Calculated properties

At the PBEsol level, a neutral Y monovacancy in Al3Pd2Y (P6/mmm, #191) (supercell size: 54 atoms) shows a density of states within about 0.4 eV of the Fermi level of 0.446 states/eV per atom.
According to PBEsol+D3(BJ), HgCd4S3Se2 (Cm, #8) has a calculated gap between filled and empty levels of 0.177 eV and a calculated widest gap near the Fermi level of 0.237 eV.